Computed values

crystal; symmetry; method; V/N [Å³/atom]
InSnTe3; P2_1/m; optB88-vdW; 32.4
Ag31Au(SO4)8Te8; R3; HSEsol; 16.4
RhPt3Si2; P-4m2; r2SCAN; 15.1
Mg7Be15In2Te24; P1; r2SCAN; 26.7